With PBE, we obtain for the (110) face of vanadium nitride (space group F-43m) (13.8 Å thick layer) an E<sub>surf</sub> of 1.4 J/m2.
With PBEsol+D3, we obtain for the (10-11) surface of KSbO3 (space group R-3) (13.6 Å film) (remark: doubtful: it includes the strain energy of another functional's geometry) an E<sub>surf</sub> of 1.0 J/m2.
With PBE, we obtain for the (110) face of AgNiCuAl (space group P4mm) (8.2 Å thick layer) (remark: doubtful: it includes the strain energy of another functional's geometry) an E<sub>surf</sub> of 1.4 J/m2.
Calculations on the (100) surface of MgSb2O6 (space group P42/mnm) (4.7 Å film) with PBEsol yield an E<sub>surf</sub> of 1.3 J/m2.
Calculations on the (11-20) surface of PbCdSSe (space group R3m) (4.0 Å film) with PET-MAD-S 1.6 (machine-learned potential) yield an E<sub>surf</sub> of 0.2 J/m2.
With r²SCAN+D3(BJ)-ATM, we obtain for the (11-20) surface of Zn5S3Se2 (space group R3m) (3.9 Å film) (remark: doubtful: it includes the strain energy of another functional's geometry) an E<sub>surf</sub> of 0.5 J/m2.
With vdW-DF, we obtain for the (10-10) face of HfTi<sub>2</sub>N<sub>3</sub> (space group P-3m1) (5.3 Å thick layer) (remark: doubtful: it includes the strain energy of another functional's geometry) an E<sub>surf</sub> of 2.7 J/m2.
Calculations on the (101) surface of Nb2WMo2 (space group I4/mmm) (9.4 Å film) with MACE-MPA-0 (machine-learned potential) yield an E<sub>surf</sub> of 2.9 J/m2.
With PBE, we obtain for the (11-20) face of ZrNbC<sub>2</sub> (space group R-3m) (8.0 Å thick layer) (remark: doubtful: it includes the strain energy of another functional's geometry) an E<sub>surf</sub> of 3.1 J/m2.
Calculations on the (001) face of moganite (silica) (10.3 Å thick layer) with MACE-MPA-0 (machine-learned potential) yield an E<sub>surf</sub> of 1.9 J/m2. Experimentally, SiO2 (amorphous) has a mean surface energy of 0.259 J/m² (296 K, surface in air, HF solution calorimetry).
Calculations on the (100) face of tetragonal tin monophosphide (9.5 Å thick layer) with PET-OMAD-S (machine-learned potential) yield an E<sub>surf</sub> of 0.7 J/m2.
Calculations on the (100) surface of VNbO4 (space group P-421m) (9.4 Å film) with CHGNet 0.3.0 (machine-learned potential) yield an E<sub>surf</sub> of 0.6 J/m2.
Calculations on the (11-20) face of SrAlSi (space group P-6m2) (4.2 Å thick layer) with WC (remark: doubtful: it includes the strain energy of another functional's geometry) yield an E<sub>surf</sub> of 1.0 J/m2.
Calculations on the (001) face of MoFe<sub>2</sub>B<sub>4</sub> (space group Immm) (12.5 Å thick layer) with LDA (remark: doubtful: it includes the strain energy of another functional's geometry) yield an E<sub>surf</sub> of 3.2 J/m2.
With PET-OMat-S (machine-learned potential), we obtain for the (110) face of V<sub>2</sub>MoRu (space group Fm-3m) (6.4 Å thick layer) an E<sub>surf</sub> of 2.7 J/m2.
Calculations on the (110) surface of rock-salt PbSe (space group Fm-3m) (6.5 Å film) with SevenNet-l3i5 (machine-learned potential) yield an E<sub>surf</sub> of 0.5 J/m2.